Simulation summary

isolated Ca⁰–Cr⁰ atom pair, unrestricted formalism, lowest electronic state obtained
functional: scalar-relativistic ωB97M-V
remark: unlike r2SCAN's
net number of unpaired spins (1.1 Å apart): 2
net number of unpaired spins (1.2 Å apart): 2
net number of unpaired spins (1.3 Å apart): 2
net number of unpaired spins (1.4 Å apart): 2
net number of unpaired spins (1.5 Å apart): 2
net number of unpaired spins (1.6 Å apart): 2